We ran r2SCAN meta-GGA on an O atom (bonded to 2 In and 2 Zn; 3.36 Å from the defect) at an O vacancy holding two H (charge +2; as one H on metal and a hydroxyl; the missing O was bonded to 2 In and 1 Zn; nearest metals Zn at 1.9 Å, In at 2.0 Å, In at 2.0 Å, In at 3.2 Å and Zn at 3.9 Å) in amorphous In-Zn oxide (In:Zn = 1:2) (remark: not checked against measurements; a learned potential made the glass; without the cell's charged background, about 0.2 eV higher per unit of positive charge; with the core hole its sign may differ) and found that its initial-state contribution to the O 1s binding energy shift from the average over O atoms in the defect-free film is 0.00 eV and its initial-state O 1s core-level binding energy shift relative to the same atom in the defect-free structure is -0.10 eV. When hafnium-site indium adjacent to the lithium interstitial in monoclinic HfO2 in P2_1/c (charge +1, spin 1/2, about C1 symmetry, nucleus: O with 2 Hf at 2.06 to 2.13 Å, 1 Li at 2.13 Å and 1 In at 2.15 Å, 4.95 Å from the atom with the most spin) is calculated with r2SCAN on HSE06 geometries (remark: in a test radical the isotropic part was over 25% off the all-electron value), the Fermi contact hyperfine coupling a_iso of ¹⁷O is -5.41 MHz and the anisotropic ¹⁷O hyperfine coupling constant b (A∥ = a + 2b) is -4.68 MHz.